Compound, Case, Theory, Remark, Result
amorphous SiO2 slab carrying 4.1 F atoms per nm² of surface, "etch step (*O)SiF3 + H2O(g) → *OH + SiF3(OH)(g) (H2O breaking the last Si-O back bond; once the site has reacted with 2 HF), scission of the 1.60 Å bond at the Si with starting bonds Si-F 1.56, 1.57, 1.57 Å and Si-O 1.60 Å, in-plane cell area 1.45 nm²", HSE06-D3(BJ)//r2SCAN+rVV10, "not checked against measurements; one patch of a glass that a learned potential made; one site of one small amorphous model; the surface is metastable, as it has a lower form", adsorption energy E_ads before reaction (negative = exothermic) -0.56 eV; ΔE (separated reactants → separated products) 0.34 eV; ΔE (separated reactants → adsorbed products) -0.24 eV; E_des of the gaseous product 0.58 eV
2×1-reconstructed clean Ge(001) surface at −3.0% biaxial in-plane strain, "reaction Si2H6(g) → SiH3* + SiH3* (dissociative adsorption; the two halves go to the two atoms of one dimer) at whichever two nearby dimer atoms give the lowest path (bare Ge and bare Ge), 2.41 nm² simulation cell", r2SCAN+rVV10, not checked against measurements, "E_ads before reaction (negative = bound) -0.54 eV; reaction energy ΔE, separated reactants → product -1.94 eV"
H-terminated Si(100)-(2×1) with one H per dimer atom, "reaction Si-H* + FeCp2 → Si-Fe(C5H5)* + CpH (ligand exchange on a hydrogen-ended surface), 1.18 nm² simulation cell", RPBE//r2SCAN+rVV10, not checked against measurements, "E_ads before reaction (negative = bound) 0.31 eV; ΔE_rxn from the separated reactants to the adsorbed products, prior to desorption 2.81 eV"
fluorinated α-phase Al2O3(0001) with 15.3 F per square nanometre, "ligand transfer F* + TiCl4 → Cl* + TiFCl3, which hands Cl to a top Al atom (originally bonded to 3 O and 3 F; already with 1 Cl in place of as many F), in-plane supercell area: 1.37 nm2", RPBE//r2SCAN+rVV10, not checked against measurements, "E_ads before reaction (negative = bound) 0.22 eV; energy of reaction from isolated reactants to desorbed products, with the surface in its most stable structure found 1.24 eV"
otherwise clean AlSb(110) surface, "reaction AsH3(g) + CH3* → AsH2* + CH4(g) (exchange with a surface group; the molecule's H atom bonds to the surface group's C atom, and the rest of the molecule stays on the surface) at a surface Al atom, with an H-terminated Sb neighbour, 1.61 nm² supercell", RPBE//r2SCAN+rVV10, not checked against measurements, "E_ads before reaction (negative = bound) -0.27 eV; ΔE_rxn from the separated reactants to the separated products -0.73 eV; ΔE_rxn from the separated reactants to the adsorbed products, prior to desorption -0.59 eV; energy required to desorb the gaseous product -0.14 eV"
"aminated monoclinic HfO2(001), with 3.8 bridging NH2 and 3.8 bridging OH per nm²", "reaction N-H* + AlMe3 → N-AlMe2* + CH4 (first ligand exchange), 1.06 nm² cell", RPBE//r2SCAN+rVV10, not checked against measurements, "adsorption energy E_ads of the reactant (negative = exothermic) -0.13 eV; ΔE_rxn (separated reactants → separated products) -1.22 eV; E(separated products) − E(separated reactants) at the best site found -1.31 eV; energy of the adsorbed products relative to the separated reactants, prior to desorption -1.09 eV; ΔE_des (gaseous product) -0.14 eV"
bare (110) face of GaAs with −3.0% strain parallel to the surface, "reaction PH3(g) → PH2* + H* (dissociative adsorption; PH2 goes to the Ga atom and H to the As atom) at two bonded surface atoms (bare Ga and bare As), 1.27 nm² simulation cell", HSE06-D3(BJ)//r2SCAN+rVV10, not checked against measurements, "E_ads before reaction (negative = bound) -0.94 eV; reaction energy ΔE, separated reactants → product -0.61 eV"
β-Si3N4(0001) with 6.0 NH2 and 6.0 NH per nm², "reaction Ga-N-H* + Ti(NMe2)4 → Ga-N-Ti(NMe2)3* + HNMe2 (next cycle's ligand exchange; following N-H* + GaMe3 → N-GaMe2* + CH4 and then N-GaMe2* + NH3 → N-GaMe(NH2)* + CH4 and then N-GaMe(NH2)* + NH3 → N-Ga(NH2)2* + CH4; the grafted Ga is bonded to one N and one NH2 of the surface), 1.50 nm² cell", r2SCAN+rVV10, not checked against measurements, "adsorption energy E_ads of the reactant (negative = exothermic) -0.94 eV; ΔE_rxn (separated reactants → separated products) -0.36 eV; E(separated products) − E(separated reactants) at the best site found -0.60 eV; energy of the adsorbed products relative to the separated reactants, prior to desorption -0.67 eV; ΔE_des (gaseous product) 0.31 eV"